Q: What does r2SCAN+rVV10 give for a bilayer of BiTeCl (Te-Bi-Cl from the bottom) in AbC BcA stacking (sites lettered from the bottom, anions in capitals) (remark: not checked against measurements)?
A: The energy relative to AbC AbC stacking is 0.54 meV per unit cell, the electrostatic potential step (vacuum above minus below) is -1873.6 mV and the electron transfer from the lower layer to the upper is -2.66 ×10¹² cm⁻².

Task: estimate the r2SCAN ΔSCF on r2SCAN+rVV10 geometries result for a C atom (bonded to 2 H and 2 C; C-C 1.52 to 1.53 Å) of intact adsorbed BuPO3H2 on am-SiO2 with a surface F concentration of 4.1 at./nm² (surface concentration Γ = 0.69 nm⁻²) (remark: its lab check passed, but had no case like this; one small patch, and a learned potential made the glass; the surface is metastable, as it has a lower form).
Answer: core-level C 1s binding energy (from the vacuum level of the adsorbate-free surface, calibrated to one measured line) 291.28 eV

Task: estimate the rev-vdW-DF2 result for Co at the coincidence interface of Cu(111) with two sheets of 2H-MoS2 (one solute atom per 1.04 nm², matched at 19:12 surface cells, rotated by 6.6°, MoS2 strained by -0.2% and -0.2%) (remark: not checked against measurements; an idealized interface, with no sites tried inside the MoS2).
Answer: segregation energy from a substitutional site in bulk Cu (negative if bound) (most stable site) -0.32 eV

Q: What does PBE0-D3(BJ)//ωB97X-D3(BJ) give for the gas-phase dissociative electron attachment e⁻ + LaCp2Br → LaCp2⁻ + Br (remark: not checked against measurements; a ground state's spin is unsure)?
A: The thermochemical threshold energy at 0 K is 4.24 eV.

Task: estimate the optB88-vdW//rev-vdW-DF2 result for the elementary step CF3C(O)CC(CF3)O* → CF2C(O)CC(CF3)O* + F* on the Al/Cu-terminated η2-CuAl(001) surface, with cell axes ordered b < c < a (remark: the same calculation in rev-vdW-DF2 missed its lab check).
Answer: activation barrier from the adsorbed reactant 0.17 eV

Q: What does optB88-vdW//rev-vdW-DF2 give for the reaction Ir(EtCp)(chd)* → Ir(EtCp)* + chd* on Ir(111) precovered with 3.7 NH per nm² (1.61 nm² cell, chd: 1,3-cyclohexadiene) (remark: the same calculation in rev-vdW-DF2 missed its lab check on clean surfaces' barriers; the layer has a lower arrangement that the search missed; the search may have missed a lower arrangement of the layer; the clean surface's value is doubtful; DFT didn't follow the whole path; it binds differently on the clean surface)?
A: The energy of the transition state less that on the clean surface, both relative to the gas is 1.06 eV.

Q: What does HSE06 ΔSCF on r2SCAN+rVV10 geometries give for a Cl atom (in Cl3Si; bonded to Si; one of 3 alike) of the adsorbed product of the step Si-H* + SiCl4 → Si-SiCl3* + HCl on H:Si0.5Ge0.5(100)-(2×1) with both atoms of every dimer singly H-terminated (surface concentration Γ = 0.82 nm⁻²) (remark: its lab check passed, but had no case like this; one random arrangement of the alloy; the product may have lower forms)?
A: The core-level Cl 2p3/2 binding energy (from the vacuum level of the adsorbate-free surface, calibrated to one measured line) is 204.39 eV.

Q: What does rev-vdW-DF2 give for H loss from Co(CH2CHCH2)(CO)3* to give Co(CH2CHCH)(CO)3* and H* on the Si-terminated (111) facet of CoSi2 already carrying 6.1 Co adatoms per nm² (periodic surface cell of 1.49 square nanometres) (remark: this method missed its lab check on clean surfaces' barriers; further bonds break past the saddle)?
A: The energy of the transition state relative to the gas-phase reactant is -1.49 eV.

Q: What does HSE06 on r2SCAN geometries give for an In atom (bonded to 5 O; 3.19 Å from the defect) at an O vacancy (charge +2; the missing O was bonded to 2 In, 1 Ga and 1 Zn; nearest metals Ga at 2.1 Å, Zn at 2.4 Å, In at 2.4 Å, In at 2.7 Å and Ga at 3.0 Å) in amorphous In-Ga-Zn-O (In:Ga:Zn = 2:1:2) (remark: such values missed their lab check, which had only other elements; a learned potential made the glass; includes a lasting rearrangement of the glass; the sign means little, as η is near 1)?
A: The quadrupole coupling C_Q of ¹¹⁵In is 188 MHz.

Q: What does B3LYP-D4/C-PCM give for the reaction intermediate of aqueous Hf–N bond cleavage by HCl in HfF3-NHHf(OH)3, a molecular cluster representing the oxidized surface of Hf nitride (3 further explicit waters, etchant at 1 mol/L, its parts already together, a path on which the metal first binds the new group; at this point: with the bond whole and a new group other than water on the metal)?
A: The Hf-N distance (bond to the leaving group) is 2.254 Å.

Q: What does HSE06 ΔSCF on r2SCAN geometries give for an O atom (neighbours Ga at 2.11 Å (which has 6 O), In at 2.12 Å (5 O), In at 2.18 Å (5 O), In at 2.31 Å (4 O); 3.44 Å from the defect) at an O vacancy holding one H (charge -1; as H on metal; the missing O was bonded to 2 In and 1 Ga; nearest metals In at 1.6 Å, Ga at 1.8 Å, In at 2.2 Å, In at 3.5 Å and In at 3.5 Å) in amorphous In-Ga oxide (In:Ga = 2:1) (remark: not checked against measurements; a learned potential made the glass; it may ionize in a larger cell; metals trap two of the electrons, and in HSE06 such forms are almost never as stable as charge +1; without the cell's charged background, about 0.2 eV higher per unit of positive charge)?
A: The core-level O 1s binding-energy shift (relative to its element's mean in the defect-free film) is -0.30 eV.

Q: What does r2SCAN meta-GGA give for holmium-doped tetragonal HfO2 (space group P42/nmc) with Ho on 18.8% of its cation sites and compensating vacancies on 4.69% of its O sites (fully relaxed, single Hf26Ho6O61 SQS) (remark: the same calculation in r2SCAN+rVV10 missed its lab check; the tetragonal cell is distorted, and is tetragonal only on average; linear only in small fields; nearer to cubic than to tetragonal)?
A: The mean static permittivity (at fixed strain) is 29.2, the lowest principal static permittivity (at fixed strain) is 26.0, the middle principal static permittivity (at fixed strain) is 27.0 and the highest principal static permittivity (at fixed strain) is 34.5.

Task: estimate the rev-vdW-DF2 result for Rh(acac)3* -> Rh(acac)2* + acac* on Rh(211), CH3 precoverage 0.6 per nm² (1.78 nm² cell, acac: acetylacetonate) (remark: this method missed its lab check on clean surfaces' barriers; any barrier to entering the layer is left out; DFT didn't follow the whole path).
Answer: energy of the transition state relative to the gas-phase reactant -1.90 eV

Q: What does HSE06 hybrid DFT give for the complex formed by substitutional C on the O site and substitutional C on the O site in HfZrO4 (HZO) in Pc (ordered alloy, ground-state structure in each charge state) (remark: not checked against measurements)?
A: The relaxation volume (charge +2, Fermi level at the valence band top) is 7.6 Å³, the relaxation volume (charge +2, Fermi level at the conduction band bottom) is 11.1 Å³, the slope of the formation energy with tensile biaxial strain in the (001) plane (charge +2, Fermi level at the valence band top) is -98 meV/% and the slope of the formation energy with tensile strain under uniaxial stress along [100] (charge +2, Fermi level at the valence band top) is -3 meV/%.

Task: estimate the r2SCAN molecular dynamics result for the W recoil in WS2 (tungsten disulphide) (2H, PKA with 6 S neighbours, 150 atoms, T = 0 K, r2SCAN+rVV10 lattice, ≈3° from one bond vector, heading into that neighbour, 3° from the closest bond vector, θ_c = 130°, passing 0.1 Å from the S atom 2.4 Å ahead, one run with E_PKA = 27.1 eV).
Answer: distance of the struck atom from its site (at 9.47 fs) 0.49 Å, distance of the struck atom from its site (at 14.15 fs) 0.71 Å, distance of the struck atom from its site (at 18.99 fs) 0.91 Å, distance of the struck atom from its site (at 28.65 fs) 1.23 Å, distance of the struck atom from its site (at 42.26 fs) 1.65 Å and distance of the struck atom from its site (at 63.83 fs) 2.31 Å

Q: What does r2SCAN+rVV10 give for substitutional Co on the Pb site in galena (lead(II) sulfide) in Fm-3m?
A: The Bader charge of the Co atom (defect charge 0) is 0.96 e and the Bader charge of the Co atom (defect charge -1) is 0.62 e.

Q: What does PBEsol on HSE06 geometries give for substitutional Li on the Al site in 2H-aluminum nitride (charge 0, spin 1, about Cs symmetry, nucleus: Al with 4 N at 1.87 to 1.91 Å, 1.91 Å from the atom with the most spin)?
A: The quadrupole coupling eQVzz/h of ²⁷Al is 4.97 MHz and the net spin on the atom (in its Voronoi cell) is 0.003 electrons.

Task: estimate the PBE0-D3(BJ)/SMD//B3LYP-D4 with no outer waters result for the aqueous conversion of [ReO3(C6H5O2)(H2O)] (distorted octahedral, singlet, ligand bound by 1 phenolic O and 1 phenolic OH, protonated at coordinated phenolic O) to [ReO2(C6H4O2)(OH)(H2O)] (octahedral, singlet, ligand bound by 2 phenolic O) (balanced by liquid water; ligand, in any protonation state: catecholate) (remark: not checked against measurements).
Answer: standard Gibbs energy change at 25 °C 2.2 kJ/mol

Q: What does r2SCAN molecular dynamics give for one impact of a neutral 50 eV Ar atom on adsorbate-free TiN(100) (incident at 75° from the normal, on a line that passes 1.24 Å from N at the top and 1.97 Å from Ti 0.2 Å below the top, slab at 0 K, depths below the host's highest atom, negative above it) (remark: one trajectory, not a mean)?
A: The depth of the projectile (at 25.9 fs) is -3.13 Å, the depth of the projectile (at 30.1 fs) is -2.96 Å, the depth of the projectile (at 59.6 fs) is -1.91 Å, the depth of the projectile (at 70 fs) is -1.75 Å, the depth of the projectile (at 86 fs) is -1.91 Å and the depth of the projectile (at 121.9 fs) is -3.11 Å.

Task: estimate the harmonic transition-state theory on r2SCAN+rVV10//rev-vdW-DF2 result for the dissociation of adsorbed SiH4 into adsorbed SiH3 and H on Si/Ti-terminated C54 TiSi2(131) (a < b < c setting) (remark: the same calculation in rev-vdW-DF2 missed its lab check on barriers).
Answer: log10 of the forward rate constant in s⁻¹ (200 °C) 12.7, log10 of the forward rate constant in s⁻¹ (300 °C) 12.8, log10 of the forward rate constant in s⁻¹ (400 °C) 12.8, log10 of the backward rate constant in s⁻¹ (300 °C, per site at unit coverages) 7.0 and log10 of the reaction probability per collision from the gas (300 °C) 0.0

Q: What does r2SCAN+rVV10 give for the band of the O-H stretch of weakly hydrogen-bonded OH bonded to Ga and In (one mode per cell) at the reacting site after the step O-H* + SiH3(NiPr2) → O-SiH3* + HNiPr2 on amorphous InGaZnO4 with 6.9 OH/nm² (slab model with a cell area of 1.2 nm²) (remark: such values missed their lab check in r2SCAN+rVV10; one small patch, and a learned potential made the glass; the product may have lower forms; rough for a hydrogen-bonded group)?
A: The anharmonic wavenumber (Morse estimate) is 3468 cm-1.

Task: estimate the rev-vdW-DF2 result for the reaction HfCp2Cl2* + Si* → HfCp2Cl* + SiCl* on Si-terminated HfSi(210) (axes b < c < a) (remark: this method missed its lab check; only an estimate, as no saddle converged).
Answer: activation barrier from the separately adsorbed reactants 0.59 eV

Q: What does r2SCAN on r2SCAN+rVV10 geometries give for a freestanding (010)-oriented ZrO2 thin film 6 cation layers thick, cut from the ferroelectric orthorhombic Pca2_1 phase (Sr-doped in the second cation plane, 1 Zr replaced and 1 O removed per 2×1 cell of 54 Å², no adsorbates, polar axis c) (remark: the same calculation in r2SCAN+rVV10 missed its lab check; includes a rearrangement of a face with the dopants in the middle)?
A: The segregation energy from the film's middle (negative if favorable) is 0.168 eV per Sr.

Q: What does r2SCAN+rVV10 give for the ligand transfer F* + NbCl5 → Cl* + NbFCl4, which hands Cl to a top Al atom (originally bonded to 4 F and 2 O) on amorphous AlOF (in-plane supercell area: 1.39 nm2) (remark: one site of one small amorphous model; the starting site has a lower form)?
A: The Bader charge of the reacting F atom at the transition state is -0.83 e, the Bader charge of the reacting Nb atom at the transition state is 2.48 e and the Bader charge of the reacting Cl atom at the transition state is -0.80 e.